Simulation summary

HSE06 on r2SCAN geometries gives an O atom (bonded to 1 In, 1 Ga and 2 Zn; 3.26 Å from the defect) at interstitial H (charge -1; as H on metal; nearest metals Zn at 1.8 Å, In at 1.9 Å, Zn at 2.5 Å, In at 3.4 Å and Zn at 3.5 Å) in a-InGaZnO4 (cooling rate 3 K/ps) (remark: such values missed their lab check; a learned potential made the glass; usually not the lowest form at this charge; includes a lasting rearrangement of the glass) a quadrupole coupling C_Q of ¹⁷O of -2.69 MHz.